formula	space group	case	functional	result
monoclinic Ca₂GaAl₂	C2/m, no. 12	Sn_Ga, site fraction 1/6	HSE06	substitution energy E_sub -0.05 eV
tetragonal Fe₂PtNi	I4̄m2, no. 119	(100)-oriented surface, film 3.7 angstroms in thickness	PBEsol	γ_surf 2.50 J/m2
SrO₂	-	(100)-oriented slab, thickness ≈ 10 Å, Se substituted for the outermost O	HISS	calculated electronic band gap 3.23 eV
Ti2Sn6S2AsSe13	Cm	-	rVV10	density of electronic states g(E) within roughly 0.4 eV on either side of the Fermi level 0.334 states/eV per atom